Simulation summary

Calculations on CuSi (Immm) with r²SCAN yield a density of 5.52 g/cm³, an energy above competing phases of 128 meV/atom, a cohesive energy of 4.20 eV/atom and a states at Fermi level of 0.24 per eV per atom.
Calculations on TiMo7 (Im-3m) with r²SCAN yield a density of 9.59 g/cm³, an energy above competing phases of 4 meV/atom, a cohesive energy of 5.60 eV/atom and a states at Fermi level of 0.47 per eV per atom.
With r²SCAN, we obtain for Ce5Hf2O12 (C2/m) a density of 7.21 g/cm³, an energy above competing phases of 34 meV/atom and a cohesive energy of 7.26 eV/atom.
Calculations on Nb4Pd5 (I4/mmm) with r²SCAN yield a density of 10.35 g/cm³, an energy above competing phases of 96 meV/atom, a cohesive energy of 5.41 eV/atom and a states at Fermi level of 0.70 per eV per atom.